Simulation summary

HSE06+D3(BJ) predicts that IrSnSe<sub>4</sub> [C2/m, #12] ((100) plane strained biaxially by +1.6%) has a computed band gap of 0.00 eV.

HISS gives Ba2AgAsO6 [I4/m] a computed band gap of 2.11 eV.